{"compound": "Sc4InAl2N7", "space_group": "R3m, #160", "method": "r2SCAN", "ΔEf [eV/atom]": -1.56}
{"compound": "Pd2Mg3", "space_group": "P-3m1, #164", "method": "HSE06", "ΔEf [eV/atom]": -0.65}
{"compound": "YScGe2", "space_group": "Amm2, #38", "method": "TPSS", "ΔEf [eV/atom]": -0.92}
{"compound": "RuCuAl", "space_group": "I4mm, #107", "method": "optB86b-vdW", "ΔEf [eV/atom]": -0.16}